Na5AgSb2S6 [Pm] was studied in DD-r2SCANH with spin-orbit coupling, where its smallest vertical gap relative to the band gap E_g, both from DD-r2SCANH equals 0.03 eV.
Within DFT (r2SCAN), the thallium antimonide Tl3Sb [R-3c] is found to have a volume of 31.0 Å³/atom.
Within DD-r2SCANH with spin-orbit coupling, tin(II) fluoride [Ama2] is found to have a smallest vertical gap relative to the band gap E_g, both from DD-r2SCANH of 0.06 eV.
Within DFT (r2SCAN), the niobium beryllium germanide Nb2Be2Ge [P4/mbm] is found to have a volume of 13.2 Å³/atom.
Pr2BiN [P4/nmm] was studied in PBEsol, fully quasi-harmonic, where its direction-averaged CLTE (PBEsol, full QHA, T = 300 K) equals 9.9 10⁻⁶/K.
NaAlSnS4 [I-4] (no spin) was studied in DFT (r2SCAN), where its mass per unit volume equals 2.74 g/cm^3.
Within r2SCAN, for the best-conducting or the mean polarisation, dihafnium silicide [I4/mcm] is found to have an energy of the lowest-lying plasmon mode for the most conducting or the mean polarization of 19.05 eV.
Within r2SCAN+rVV10, harmonic, KBr2Cl [P2/m] is found to have a frequency of the lowest-lying optic mode at the Brillouin-zone centre (r²SCAN, imaginary taken as negative) of 39 cm⁻¹, a r2SCAN maximum zone-center phonon frequency without the nonanalytic correction of 253 cm⁻¹, a r2SCAN frequency of the softest cell-doubling mode (imaginary shown as negative) of -16 cm⁻¹, a phonon ω_min (r2SCAN, negative if imaginary, else 0) of -16 cm⁻¹ and a r²SCAN maximum phonon frequency ω_max of 261 cm⁻¹.